Relaxed structures from a DFT study of these cases:
- tetrakis(dimethylamido)hafnium adsorbed on a full inhibitor layer of aniline (bound by aniline → C6H6N* + ½ H2; 3.9 per nm²) on Mo(110), with half a layer of O in threefold hollows (2×1)
- the reaction Hf(NMe2)4 → C8H23HfN4* + H* (by C-H scission, on the surface's metal atoms; Hf(NMe2)4 = tetrakis(dimethylamido)hafnium) at a full inhibitor layer of aniline (bound by aniline → C6H6N* + ½ H2; 3.9 per nm²) on Mo(110), with half a layer of O in threefold hollows (2×1)
- the reaction [C6H6N]* + Hf(NMe2)4 → NMe2* + [C6H6N]Hf(NMe2)3 (Hf(NMe2)4 = tetrakis(dimethylamido)hafnium) at a full inhibitor layer of aniline (bound by aniline → C6H6N* + ½ H2; 3.9 per nm²) on Mo(110), with half a layer of O in threefold hollows (2×1)
- the reaction Hf(NMe2)4 → HfC6H18N3* + C2H6N* (Hf(NMe2)4 = tetrakis(dimethylamido)hafnium) at a full inhibitor layer of aniline (bound by aniline → C6H6N* + ½ H2; 3.9 per nm²) on Mo(110), with half a layer of O in threefold hollows (2×1)
- tetrakis(dimethylamido)hafnium adsorbed on a full inhibitor layer of aniline (bound by aniline → C6H6N* + ½ H2; 3.9 per nm²), less one molecule per cell, on Mo(110), with half a layer of O in threefold hollows (2×1)
- the reaction Hf(NMe2)4 → C8H23HfN4* + H* (by C-H scission, on the surface's metal atoms; Hf(NMe2)4 = tetrakis(dimethylamido)hafnium) at a full inhibitor layer of aniline (bound by aniline → C6H6N* + ½ H2; 3.9 per nm²), less one molecule per cell, on Mo(110), with half a layer of O in threefold hollows (2×1)
- the reaction [C6H5N]H* + Hf(NMe2)4 → [C6H5N]Hf(NMe2)3* + HNMe2 (Hf(NMe2)4 = tetrakis(dimethylamido)hafnium) at a full inhibitor layer of aniline (bound by aniline → C6H6N* + ½ H2; 3.9 per nm²), less one molecule per cell, on Mo(110), with half a layer of O in threefold hollows (2×1)
- the reaction Hf(NMe2)4 → HfC6H18N3* + C2H6N* (Hf(NMe2)4 = tetrakis(dimethylamido)hafnium) at a full inhibitor layer of aniline (bound by aniline → C6H6N* + ½ H2; 3.9 per nm²), less one molecule per cell, on Mo(110), with half a layer of O in threefold hollows (2×1)

They can include metastable forms and reference structures, such as a clean host or a free molecule. Learned potentials proposed many of the starting structures, and made any amorphous part.

A slab (C44H60HfMo104N10O13), relaxed in r2SCAN+rVV10 with the first 52 atoms held:
232
Lattice="13.7045 0 0 -5.4097 13.2607 0 0 0 32.5" pbc="T T F"
Mo 2.164 0.51 6
Mo 9.016 0.51 6
Mo -0.361 1.53 6
Mo 6.492 1.53 6
Mo 3.967 2.55 6
Mo 10.819 2.55 6
Mo 1.443 3.57 6
Mo 8.295 3.57 6
Mo -1.082 4.59 6
Mo 5.77 4.59 6
Mo 3.246 5.61 6
Mo 10.098 5.61 6
Mo 0.721 6.63 6
Mo 7.573 6.63 6
Mo -1.803 7.65 6
Mo 5.049 7.65 6
Mo 2.525 8.671 6
Mo 9.377 8.671 6
Mo 0 9.691 6
Mo 6.852 9.691 6
Mo -2.525 10.711 6
Mo 4.328 10.711 6
Mo 1.803 11.731 6
Mo 8.655 11.731 6
Mo -0.721 12.751 6
Mo 6.131 12.751 6
Mo 0 0 8.223
Mo 6.852 0 8.223
Mo 4.328 1.02 8.223
Mo 11.18 1.02 8.223
Mo 1.803 2.04 8.223
Mo 8.655 2.04 8.223
Mo -0.721 3.06 8.223
Mo 6.131 3.06 8.223
Mo 3.606 4.08 8.223
Mo 10.459 4.08 8.223
Mo 1.082 5.1 8.223
Mo 7.934 5.1 8.223
Mo -1.443 6.12 8.223
Mo 5.41 6.12 8.223
Mo 2.885 7.14 8.223
Mo 9.737 7.14 8.223
Mo 0.361 8.161 8.223
Mo 7.213 8.161 8.223
Mo -2.164 9.181 8.223
Mo 4.688 9.181 8.223
Mo 2.164 10.201 8.223
Mo 9.016 10.201 8.223
Mo -0.361 11.221 8.223
Mo 6.492 11.221 8.223
Mo -2.885 12.241 8.223
Mo 3.967 12.241 8.223
Mo 2.169 0.516 10.407
Mo 3.988 2.536 10.441
Mo 10.852 2.56 10.414
Mo 8.305 3.568 10.435
Mo 5.797 4.593 10.423
Mo 3.255 5.593 10.433
Mo 0.741 6.622 10.415
Mo 7.605 6.646 10.443
Mo 9.423 8.682 10.431
Mo 6.854 9.696 10.447
Mo 4.351 10.716 10.424
Mo -0.691 12.731 10.433
Mo 9.025 0.508 10.47
Mo -0.356 1.535 10.455
Mo 6.508 1.54 10.459
Mo 1.458 3.581 10.504
Mo -1.052 4.614 10.45
Mo 10.104 5.601 10.469
Mo 5.058 7.649 10.463
Mo -1.802 7.661 10.47
Mo 2.536 8.663 10.459
Mo -0.02 9.68 10.532
Mo -2.486 10.71 10.489
Mo 1.788 11.713 10.454
Mo 8.663 11.736 10.488
Mo 6.155 12.768 10.467
Mo 4.325 1.076 12.583
Mo 8.832 2.025 12.615
Mo 10.464 4.119 12.625
Mo -1.231 6.1 12.58
Mo 5.422 6.141 12.606
Mo 2.86 7.208 12.591
Mo 7.4 8.143 12.552
Mo 2.316 10.2 12.59
Mo 9.017 10.231 12.646
Mo -2.731 12.301 12.642
Mo 3.952 12.27 12.623
Mo 11.265 1.083 12.696
Mo 1.789 2.074 12.65
Mo -0.76 3.084 12.735
Mo 6.243 3.094 12.666
Mo 3.79 4.11 12.695
Mo 7.913 5.107 12.699
Mo 9.79 7.18 12.737
Mo 0.307 8.174 12.698
Mo 4.749 9.238 12.738
Mo 6.429 11.188 12.74
Mo 1.385 13.202 12.742
Mo -5.254 13.25 12.679
Mo 1.228 5.107 12.76
Mo -0.307 11.231 12.847
Mo -2.217 9.085 12.868
O 8.451 0.416 13.806
O 5.879 1.467 13.783
O 3.419 2.405 13.83
O -1.677 4.584 13.836
O 9.571 5.459 13.829
O 6.971 6.585 13.805
O 4.474 7.49 13.792
O 1.935 8.549 13.823
O -3.05 10.711 13.822
O 8.081 11.597 13.809
O 5.516 12.7 13.816
O 0.864 3.461 13.865
O -0.573 9.536 14.171
N 7.522 3.591 14.331
N 1.506 0.333 14.408
H 2.424 0.785 14.391
N 12.317 1.825 14.409
H 8.546 3.465 14.387
N 2.869 5.163 14.411
H 3.414 6.024 14.406
N 5.746 9.996 14.451
N 0.738 12.097 14.51
H -0.455 1.485 14.644
N -3.188 7.969 14.596
H 2.614 11.063 14.6
H 6.563 9.465 14.768
H -2.602 7.226 14.984
H -0.953 13.254 15.05
C 1.785 11.407 15.248
H 9.889 1.019 15.333
H 5.037 3.052 15.329
H 0.046 5.46 15.331
H 9.35 10.301 15.388
C 9.402 8.153 15.488
C -0.115 12.738 15.513
H 4.075 8.367 15.642
H 7.566 12.642 15.622
C 11.726 2.095 15.68
C 7.101 3.581 15.684
H 0.937 6.957 15.663
C 5.017 10.277 15.665
C 1.214 0.264 15.792
H 1.635 3.153 15.821
C 2.86 4.9 15.809
C 8.9 9.418 15.807
H 1.427 10.523 15.793
H 9.171 6.061 15.861
C 10.489 1.565 16.047
H 2.273 12.082 15.962
H 5.732 12.277 15.954
H 5.865 0.205 16.103
C 5.794 3.268 16.069
C 0.195 6.254 16.075
C 8.823 7.047 16.122
H 4.252 6.506 16.156
Hf -0.813 8.892 16.214
C 4.248 9.258 16.223
H -2.572 11.42 16.168
H -0.53 11.986 16.188
H 3.105 1.15 16.331
H -0.274 3.205 16.342
C 8.305 13.032 16.303
C 2.148 3.878 16.43
H 9.073 4.05 16.392
N -1.044 6.921 16.407
C 5.191 11.455 16.391
H 11.437 5.213 16.488
C 12.486 2.77 16.638
C 3.595 5.781 16.624
C 2.17 0.743 16.704
C 8.05 3.835 16.68
C 7.893 9.561 16.753
H 0.634 5.798 16.966
C 7.794 7.194 17.04
H 7.562 10.557 17.011
C -1.954 6.053 17.121
C -2.688 11.063 17.193
N -2.276 9.69 17.308
C 10.057 1.665 17.365
C 5.469 3.187 17.414
H 10.864 6.598 17.441
C 7.327 8.457 17.375
H 7.358 6.309 17.487
C 3.759 9.36 17.514
H -3.741 11.189 17.461
H 9.096 1.241 17.632
H 4.453 2.933 17.689
N 0.56 9.161 17.732
C 4.692 11.556 17.685
C 8.066 13.032 17.669
C 2.036 3.855 17.817
H 0.211 11.253 17.756
H 3.202 8.531 17.923
H -2.105 11.711 17.862
C 12.054 2.85 17.951
C 7.707 3.785 18.021
H -1.461 5.628 18.006
C 3.516 5.722 18.003
H 7.117 12.662 18.035
C 1.933 0.711 18.067
H 6.534 8.586 18.102
H 1.129 7.185 18.232
H 4.861 12.469 18.243
C 10.838 2.289 18.327
H 1.417 3.092 18.272
C 4.008 10.498 18.269
C 6.412 3.45 18.399
C 0.531 10.444 18.413
C 0.728 0.231 18.564
C 2.693 4.781 18.614
H 4.1 6.415 18.598
H 9.958 8.947 18.617
C -2.663 9.127 18.588
H 2.702 1.069 18.743
H -1.03 3.35 18.687
C 0.891 8.135 18.704
H 8.464 3.992 18.768
H -2.157 8.178 18.777
H 1.527 10.718 18.782
H 1.764 8.428 19.306
H -0.152 10.432 19.274
H 3.671 10.566 19.296
H 10.504 2.341 19.357
H 6.14 3.396 19.447
H 0.071 7.969 19.422
H -2.414 9.808 19.413
H 0.537 0.213 19.631
H 2.591 4.752 19.692

A slab (C44H60HfMo104N10O13), relaxed in r2SCAN+rVV10 with the first 52 atoms held:
232
Lattice="13.7045 0 0 -5.4097 13.2607 0 0 0 32.5" pbc="T T F"
Mo 2.164 0.51 6
Mo 9.016 0.51 6
Mo -0.361 1.53 6
Mo 6.492 1.53 6
Mo 3.967 2.55 6
Mo 10.819 2.55 6
Mo 1.443 3.57 6
Mo 8.295 3.57 6
Mo -1.082 4.59 6
Mo 5.77 4.59 6
Mo 3.246 5.61 6
Mo 10.098 5.61 6
Mo 0.721 6.63 6
Mo 7.573 6.63 6
Mo -1.803 7.65 6
Mo 5.049 7.65 6
Mo 2.525 8.671 6
Mo 9.377 8.671 6
Mo 0 9.691 6
Mo 6.852 9.691 6
Mo -2.525 10.711 6
Mo 4.328 10.711 6
Mo 1.803 11.731 6
Mo 8.655 11.731 6
Mo -0.721 12.751 6
Mo 6.131 12.751 6
Mo 0 0 8.223
Mo 6.852 0 8.223
Mo 4.328 1.02 8.223
Mo 11.18 1.02 8.223
Mo 1.803 2.04 8.223
Mo 8.655 2.04 8.223
Mo -0.721 3.06 8.223
Mo 6.131 3.06 8.223
Mo 3.606 4.08 8.223
Mo 10.459 4.08 8.223
Mo 1.082 5.1 8.223
Mo 7.934 5.1 8.223
Mo -1.443 6.12 8.223
Mo 5.41 6.12 8.223
Mo 2.885 7.14 8.223
Mo 9.737 7.14 8.223
Mo 0.361 8.161 8.223
Mo 7.213 8.161 8.223
Mo -2.164 9.181 8.223
Mo 4.688 9.181 8.223
Mo 2.164 10.201 8.223
Mo 9.016 10.201 8.223
Mo -0.361 11.221 8.223
Mo 6.492 11.221 8.223
Mo -2.885 12.241 8.223
Mo 3.967 12.241 8.223
Mo 2.165 0.513 10.424
Mo 6.496 1.544 10.448
Mo 10.851 2.566 10.408
Mo 8.288 3.58 10.439
Mo -1.053 4.611 10.445
Mo 5.791 4.6 10.436
Mo 3.255 5.59 10.437
Mo 0.751 6.622 10.41
Mo 7.604 6.646 10.444
Mo 9.429 8.676 10.423
Mo 6.854 9.695 10.442
Mo 4.355 10.719 10.426
Mo 1.799 11.715 10.446
Mo -0.686 12.735 10.424
Mo 9.028 0.518 10.46
Mo -0.357 1.536 10.463
Mo 3.978 2.532 10.457
Mo 1.459 3.576 10.507
Mo 10.097 5.608 10.485
Mo -1.802 7.662 10.462
Mo 5.053 7.652 10.475
Mo 2.542 8.663 10.457
Mo -0.012 9.68 10.526
Mo -2.483 10.715 10.48
Mo 8.655 11.731 10.479
Mo 6.154 12.767 10.459
Mo 7.418 8.131 12.53
Mo 4.309 1.064 12.605
Mo 8.821 2.033 12.565
Mo 10.409 4.131 12.64
Mo -1.226 6.092 12.551
Mo 5.413 6.167 12.629
Mo 2.861 7.201 12.607
Mo 2.333 10.197 12.577
Mo 9.037 10.208 12.633
Mo -2.703 12.231 12.596
Mo 3.975 12.259 12.623
Mo 11.256 1.082 12.704
Mo 1.758 2.034 12.717
Mo -0.79 3.072 12.733
Mo 6.2 3.125 12.705
Mo 3.774 4.098 12.717
Mo 1.218 5.087 12.739
Mo 0.326 8.185 12.679
Mo 6.449 11.169 12.739
Mo -5.265 13.21 12.694
Mo 1.39 13.233 12.703
Mo 7.894 5.097 12.75
Mo 9.796 7.179 12.763
Mo -2.182 9.095 12.841
Mo 4.755 9.228 12.752
Mo -0.269 11.233 12.835
O 8.458 0.438 13.766
O 5.888 1.462 13.786
O -1.701 4.586 13.79
O 6.973 6.631 13.821
O 4.462 7.517 13.828
O 1.934 8.561 13.817
O -3.071 10.68 13.835
O 8.104 11.549 13.821
O 5.541 12.686 13.83
O 3.413 2.399 13.852
O 0.819 3.477 13.874
O 9.552 5.496 13.877
O -0.576 9.567 14.141
N 1.339 0.462 14.436
N 12.174 1.92 14.447
N 7.276 3.823 14.41
N 2.797 5.198 14.395
H 3.379 6.037 14.393
N 5.916 9.859 14.448
H 2.362 0.509 14.459
H 2.75 11.129 14.484
N 0.819 12.11 14.466
N -2.939 7.879 14.606
H 6.725 9.244 14.578
H 8.173 3.388 14.652
H -0.64 1.565 14.781
H -2.359 7.07 14.819
H -0.319 6.496 14.966
H 9.58 1.512 15.132
H -0.916 13.136 15.147
C 1.955 11.518 15.159
H 9.084 9.965 15.261
C 0.009 12.709 15.534
H 7.306 12.737 15.533
H 5.356 2.372 15.589
C 11.495 2.371 15.61
C 6.656 4.073 15.689
C 9.91 8.024 15.741
H 4.887 12.076 15.678
C 0.955 0.393 15.801
C 10.136 2.128 15.827
H 1.591 3.176 15.813
C 2.716 4.991 15.803
C 5.41 9.995 15.776
H 1.629 10.698 15.795
H 2.473 12.281 15.75
H -1.431 5.476 15.891
H 5.984 0.239 16.04
C -0.555 6.128 15.984
C 9.107 9.146 15.964
H -2.551 11.469 15.98
H 7.82 5.83 16.069
C 5.734 3.165 16.216
H 3.886 6.765 16.15
H 5.89 7.947 16.214
Hf -0.894 9.114 16.232
C 8.024 13.126 16.24
H 0.291 5.497 16.269
C 4.938 11.198 16.305
H -0.241 11.943 16.272
H 2.809 1.269 16.441
C 2.046 3.938 16.422
H 1.735 8.002 16.444
H -0.421 3.179 16.462
C 7.116 5.122 16.485
H 10.528 6.124 16.546
C 12.226 3.009 16.613
C 3.336 5.953 16.616
C 5.511 8.88 16.621
C 9.965 7.031 16.728
C 1.857 0.86 16.767
H 2.798 9.362 16.793
N -0.719 7.23 16.887
C 9.514 2.569 16.994
H 8.457 2.372 17.143
C -2.613 11.363 17.069
C 1.92 8.81 17.152
C 8.442 9.296 17.175
N 0.753 9.655 17.289
H 7.859 10.193 17.341
H -3.672 11.451 17.335
C 5.35 3.253 17.546
N -2.066 10.108 17.51
H -2.084 12.207 17.531
C 7.726 13.089 17.594
C 4.609 11.282 17.655
C 11.609 3.432 17.78
C 1.911 3.92 17.805
C 6.706 5.212 17.809
H 4.647 2.531 17.946
C 9.317 7.203 17.939
H 6.771 12.682 17.904
C 10.244 3.233 17.971
C 3.23 5.899 17.993
C 5.208 8.986 17.968
H 1.804 11.35 17.989
H 4.26 12.232 18.048
C 1.557 0.791 18.117
H 2.189 8.36 18.117
C 8.555 8.34 18.174
H 1.324 3.134 18.259
C -0.607 6.857 18.28
C 0.972 10.688 18.272
C 5.85 4.264 18.355
H 7.075 6.026 18.42
H 0.169 6.095 18.414
H 0.08 11.301 18.402
C 0.339 0.28 18.544
H -1.502 3.929 18.54
C 4.759 10.189 18.499
C 2.491 4.895 18.602
H 3.718 6.659 18.59
H 5.347 8.122 18.608
H 9.403 6.429 18.694
H -1.552 6.457 18.678
H 2.292 1.129 18.839
H 9.758 3.57 18.879
H -0.327 7.725 18.882
C -2.263 9.937 18.933
H 8.053 8.484 19.124
H -3.317 10.091 19.191
H 1.237 10.253 19.248
H -1.986 8.935 19.256
H 5.55 4.331 19.394
H -1.674 10.666 19.512
H 0.102 0.229 19.6
H 4.52 10.272 19.553
H 2.375 4.868 19.68

A slab (C36H36Mo104N6O13), relaxed in r2SCAN+rVV10 with the first 52 atoms held:
195
Lattice="13.7045 0 0 -5.4097 13.2607 0 0 0 27.5" pbc="T T F"
Mo 2.164 0.51 6
Mo 9.016 0.51 6
Mo -0.361 1.53 6
Mo 6.492 1.53 6
Mo 3.967 2.55 6
Mo 10.819 2.55 6
Mo 1.443 3.57 6
Mo 8.295 3.57 6
Mo -1.082 4.59 6
Mo 5.77 4.59 6
Mo 3.246 5.61 6
Mo 10.098 5.61 6
Mo 0.721 6.63 6
Mo 7.573 6.63 6
Mo -1.803 7.65 6
Mo 5.049 7.65 6
Mo 2.525 8.671 6
Mo 9.377 8.671 6
Mo 0 9.691 6
Mo 6.852 9.691 6
Mo -2.525 10.711 6
Mo 4.328 10.711 6
Mo 1.803 11.731 6
Mo 8.655 11.731 6
Mo -0.721 12.751 6
Mo 6.131 12.751 6
Mo 0 0 8.223
Mo 6.852 0 8.223
Mo 4.328 1.02 8.223
Mo 11.18 1.02 8.223
Mo 1.803 2.04 8.223
Mo 8.655 2.04 8.223
Mo -0.721 3.06 8.223
Mo 6.131 3.06 8.223
Mo 3.606 4.08 8.223
Mo 10.459 4.08 8.223
Mo 1.082 5.1 8.223
Mo 7.934 5.1 8.223
Mo -1.443 6.12 8.223
Mo 5.41 6.12 8.223
Mo 2.885 7.14 8.223
Mo 9.737 7.14 8.223
Mo 0.361 8.161 8.223
Mo 7.213 8.161 8.223
Mo -2.164 9.181 8.223
Mo 4.688 9.181 8.223
Mo 2.164 10.201 8.223
Mo 9.016 10.201 8.223
Mo -0.361 11.221 8.223
Mo 6.492 11.221 8.223
Mo -2.885 12.241 8.223
Mo 3.967 12.241 8.223
Mo 2.175 0.508 10.425
Mo 10.855 2.566 10.417
Mo -1.058 4.614 10.445
Mo 3.265 5.591 10.446
Mo 0.754 6.626 10.411
Mo 7.602 6.644 10.442
Mo -1.797 7.656 10.442
Mo 9.42 8.678 10.426
Mo 6.856 9.701 10.442
Mo -2.506 10.715 10.445
Mo 4.352 10.716 10.433
Mo 1.824 11.719 10.422
Mo -0.711 12.74 10.419
Mo 9.041 0.51 10.472
Mo -0.373 1.531 10.455
Mo 6.499 1.513 10.489
Mo 4.001 2.535 10.469
Mo 1.457 3.572 10.493
Mo 8.289 3.569 10.459
Mo 5.802 4.578 10.452
Mo 10.095 5.612 10.496
Mo 5.054 7.649 10.476
Mo 2.541 8.67 10.465
Mo -0.003 9.688 10.482
Mo 8.669 11.739 10.497
Mo 6.148 12.768 10.477
Mo -1.233 6.107 12.55
Mo 7.416 8.142 12.531
Mo 4.33 1.042 12.635
Mo 8.842 2.026 12.583
Mo 1.792 2.096 12.603
Mo 5.43 6.163 12.642
Mo 2.876 7.17 12.641
Mo 2.326 10.212 12.603
Mo 9.017 10.222 12.648
Mo -0.272 11.239 12.631
Mo 6.802 0.004 12.669
Mo 11.273 1.065 12.736
Mo -0.772 3.054 12.725
Mo 3.799 4.132 12.734
Mo 10.43 4.116 12.663
Mo 1.185 5.131 12.703
Mo 0.352 8.182 12.668
Mo 4.755 9.212 12.741
Mo -2.735 12.271 12.7
Mo 3.944 12.257 12.652
Mo -5.266 13.241 12.698
Mo 6.183 3.14 12.804
Mo 7.914 5.077 12.751
Mo 9.813 7.18 12.774
Mo -2.202 9.176 12.757
Mo 6.42 11.176 12.766
O 8.424 0.433 13.792
O 3.4 2.381 13.827
O 0.866 3.455 13.811
O -1.653 4.604 13.791
O 7.008 6.638 13.809
O 4.486 7.496 13.832
O 1.967 8.606 13.813
O -0.494 9.651 13.82
O 8.074 11.57 13.819
O 5.919 1.398 13.85
O 9.574 5.495 13.871
O -3.082 10.646 13.852
O 5.528 12.687 13.865
N 2.688 5.252 14.348
N 1.572 0.094 14.365
N 12.276 1.896 14.449
H 2.244 0.857 14.481
N 7.272 3.904 14.485
H 3.309 6.051 14.529
N -2.735 7.872 14.457
N 5.805 9.91 14.483
H -1.888 7.335 14.645
H -0.544 1.537 14.809
H 8.122 3.403 14.756
H 6.585 9.324 14.775
H 8.728 9.285 15.064
H 3.974 11.835 15.18
H 9.85 1.118 15.319
C 11.548 2.415 15.568
H 4.807 3.723 15.575
C 4.877 9.911 15.559
H 2.526 2.923 15.743
C 6.797 4.522 15.685
C 2.122 5.026 15.655
C -3.265 8.168 15.731
C 3.92 10.916 15.745
C -4.057 12.945 15.727
H 7.486 12.915 15.686
C 10.274 1.937 15.882
H 1.638 7.111 15.873
C 9.268 8.903 15.924
H -0.597 3.781 16.113
C 5.489 4.356 16.132
H 8.705 5.422 16.079
H -1.944 12.848 16.093
C 2.118 3.773 16.269
C 1.622 6.133 16.347
H 5.605 8.019 16.291
C 8.377 12.831 16.295
C 12.124 3.405 16.365
C 7.693 5.284 16.441
C 4.872 8.809 16.427
C -2.932 12.781 16.541
H -1.676 7.111 16.722
C 2.945 10.786 16.729
H 2.211 11.575 16.847
C -2.582 7.697 16.86
C 9.575 2.466 16.965
H 8.585 2.087 17.196
C 8.803 9.175 17.2
C 5.082 4.953 17.324
H 7.898 9.759 17.321
C 3.904 8.695 17.41
C 11.427 3.915 17.451
C 1.629 3.635 17.561
C 7.284 5.866 17.629
C 1.138 5.985 17.642
C 2.921 9.673 17.556
H 4.067 4.808 17.673
C 8.245 12.599 17.658
C 10.148 3.457 17.751
C -3.073 12.538 17.899
H 1.633 2.654 18.024
H 3.903 7.819 18.048
H -1.818 4.686 18.058
C 5.976 5.704 18.075
C -3.049 7.971 18.136
H 7.249 12.531 18.083
H 7.991 6.457 18.199
H 0.764 6.856 18.17
C 1.14 4.737 18.256
C 9.496 8.719 18.315
H 2.156 9.571 18.315
H -2.189 12.411 18.513
C -4.339 12.455 18.467
H 9.599 3.874 18.586
H 5.658 6.154 19.009
H -2.502 7.599 18.995
H 0.763 4.622 19.265
H 9.133 8.94 19.312
H -4.451 12.271 19.529

A slab (C44H60HfMo104N10O13), relaxed in r2SCAN+rVV10 with the first 52 atoms held:
232
Lattice="13.7045 0 0 -5.4097 13.2607 0 0 0 32.5" pbc="T T F"
Mo 2.164 0.51 6
Mo 9.016 0.51 6
Mo -0.361 1.53 6
Mo 6.492 1.53 6
Mo 3.967 2.55 6
Mo 10.819 2.55 6
Mo 1.443 3.57 6
Mo 8.295 3.57 6
Mo -1.082 4.59 6
Mo 5.77 4.59 6
Mo 3.246 5.61 6
Mo 10.098 5.61 6
Mo 0.721 6.63 6
Mo 7.573 6.63 6
Mo -1.803 7.65 6
Mo 5.049 7.65 6
Mo 2.525 8.671 6
Mo 9.377 8.671 6
Mo 0 9.691 6
Mo 6.852 9.691 6
Mo -2.525 10.711 6
Mo 4.328 10.711 6
Mo 1.803 11.731 6
Mo 8.655 11.731 6
Mo -0.721 12.751 6
Mo 6.131 12.751 6
Mo 0 0 8.223
Mo 6.852 0 8.223
Mo 4.328 1.02 8.223
Mo 11.18 1.02 8.223
Mo 1.803 2.04 8.223
Mo 8.655 2.04 8.223
Mo -0.721 3.06 8.223
Mo 6.131 3.06 8.223
Mo 3.606 4.08 8.223
Mo 10.459 4.08 8.223
Mo 1.082 5.1 8.223
Mo 7.934 5.1 8.223
Mo -1.443 6.12 8.223
Mo 5.41 6.12 8.223
Mo 2.885 7.14 8.223
Mo 9.737 7.14 8.223
Mo 0.361 8.161 8.223
Mo 7.213 8.161 8.223
Mo -2.164 9.181 8.223
Mo 4.688 9.181 8.223
Mo 2.164 10.201 8.223
Mo 9.016 10.201 8.223
Mo -0.361 11.221 8.223
Mo 6.492 11.221 8.223
Mo -2.885 12.241 8.223
Mo 3.967 12.241 8.223
Mo 2.2 0.52 10.424
Mo -0.362 1.539 10.445
Mo 10.86 2.564 10.426
Mo 5.815 4.589 10.426
Mo 0.763 6.641 10.432
Mo -1.804 7.65 10.447
Mo 9.41 8.674 10.423
Mo 6.849 9.687 10.443
Mo 4.362 10.713 10.439
Mo 1.827 11.729 10.409
Mo -0.729 12.753 10.445
Mo 9.048 0.513 10.467
Mo 6.489 1.519 10.495
Mo 3.998 2.563 10.453
Mo 1.44 3.568 10.493
Mo 8.291 3.566 10.457
Mo -1.05 4.606 10.45
Mo 3.244 5.616 10.451
Mo 10.09 5.609 10.492
Mo 7.598 6.637 10.451
Mo 5.038 7.648 10.494
Mo 2.549 8.684 10.455
Mo -0.015 9.692 10.475
Mo -2.515 10.721 10.463
Mo 8.67 11.733 10.47
Mo 6.137 12.763 10.464
Mo 3.8 4.042 12.544
Mo -1.243 6.093 12.545
Mo 7.403 8.126 12.549
Mo 8.842 2.008 12.583
Mo 2.352 10.189 12.595
Mo 9.006 10.214 12.638
Mo -0.234 11.177 12.6
Mo -5.239 13.227 12.58
Mo 6.821 0.023 12.659
Mo 4.296 0.993 12.739
Mo 11.275 1.06 12.73
Mo 1.77 2.066 12.663
Mo -0.75 3.048 12.74
Mo 10.437 4.105 12.665
Mo 5.385 6.145 12.67
Mo 0.346 8.178 12.667
Mo 6.457 11.192 12.735
Mo -2.787 12.266 12.724
Mo 3.964 12.262 12.655
Mo 6.203 3.066 12.777
Mo 1.148 5.137 12.789
Mo 7.891 5.059 12.752
Mo 2.846 7.133 12.756
Mo 9.782 7.153 12.751
Mo -2.223 9.149 12.767
Mo 4.76 9.214 12.788
H 1.257 11.531 13.688
O 8.431 0.416 13.812
O 3.37 2.517 13.814
O -1.664 4.586 13.821
O 6.991 6.609 13.815
O -0.558 9.606 13.836
O 8.115 11.656 13.821
O 5.926 1.392 13.909
O 0.896 3.439 13.887
O 9.545 5.473 13.872
O 4.507 7.52 13.882
O 1.93 8.65 13.857
O -3.146 10.632 13.875
O 5.521 12.678 13.851
N 12.307 1.834 14.453
N 7.251 3.852 14.481
N 2.248 5.896 14.471
N -2.83 7.857 14.475
N 5.851 9.991 14.474
N -1.765 13.006 14.477
H -0.494 1.462 14.748
H 3.133 5.439 14.697
H -2.02 7.275 14.685
H -0.839 12.667 14.739
H 8.146 3.46 14.778
H 6.681 9.467 14.752
H 4.669 3.543 15.209
H 8.968 9.698 15.246
H -4.331 12.726 15.227
H 9.797 1.339 15.282
H -0.249 5.755 15.518
C 3.028 0.294 15.609
C 11.667 2.354 15.609
C 6.618 4.353 15.649
H 3.456 9.535 15.602
H 0.958 10.383 15.619
C 1.782 6.44 15.698
C 10.166 7.957 15.693
C 5.329 10.581 15.665
C 1.65 0.162 15.829
C 10.337 2.048 15.898
C 5.256 4.154 15.884
C 9.205 8.936 15.976
H 7.09 11.756 15.984
C 0.463 6.3 16.131
C 4.063 10.256 16.14
H -2.145 10.357 16.063
H -0.294 3.429 16.24
H 3.723 7.215 16.167
C 0.662 11.223 16.248
H 4.832 1.231 16.295
H -0.803 9.217 16.266
H 1.33 12.079 16.326
H 8.428 5.218 16.406
H 11.126 6.192 16.443
C 6.119 11.487 16.386
C 3.782 1.057 16.519
C 12.383 3.18 16.482
C 2.706 7.097 16.521
C 7.376 5.044 16.599
C 10.459 7.013 16.688
C -1.328 10.054 16.726
C 1.027 0.904 16.827
N -0.433 11.198 16.909
H -0.047 0.814 16.964
C 9.727 2.589 17.025
C 4.658 4.667 17.031
H 8.688 2.359 17.225
H 3.595 4.523 17.184
C 8.61 8.992 17.231
C 3.606 10.812 17.333
H 6.61 0.981 17.396
C 0.093 6.79 17.381
H 7.871 9.761 17.428
C 3.141 1.789 17.522
C 11.776 3.684 17.625
C 5.645 12.058 17.555
C 1.758 1.746 17.655
H -0.927 6.671 17.723
H -1.736 9.744 17.692
H 2.644 10.502 17.723
C 6.778 5.519 17.756
C 2.328 7.577 17.763
C 10.439 3.402 17.896
C 9.894 7.102 17.949
C 5.414 5.348 17.975
H -3.57 11.115 17.961
C 4.383 11.72 18.04
H 6.254 12.781 18.089
H 3.737 2.416 18.172
C 1.016 7.424 18.202
C 8.971 8.102 18.235
H 6.399 2.458 18.343
H -1.354 4.317 18.294
C 6.604 1.378 18.417
H 1.26 2.342 18.41
H 3.064 8.073 18.387
H 7.38 6.052 18.48
H -4.799 12.2 18.594
Hf -1.016 12.498 18.628
H 10.158 6.366 18.701
H 7.624 1.256 18.81
H 9.956 3.809 18.778
H 4.945 5.747 18.867
C -3.9 11.628 18.868
H 4.019 12.154 18.964
H 0.717 7.782 19.18
H 8.519 8.173 19.217
N 5.65 0.684 19.259
N -2.868 12.488 19.397
H -4.205 10.856 19.591
H 1.687 11.695 19.61
H 1.483 9.94 19.752
N -0.301 11.078 19.898
C 1.122 10.911 20.12
H -0.813 9.062 20.297
H 1.221 0.557 20.351
H -2.129 10.231 20.482
C -1.059 10.083 20.626
C -3.303 13.203 20.572
C 5.798 1.055 20.65
H 5.532 2.108 20.823
H 2.888 0.614 20.937
H 6.836 0.919 20.989
H 1.366 10.964 21.192
H 5.162 0.433 21.285
H -3.573 12.517 21.389
H -0.847 10.131 21.705
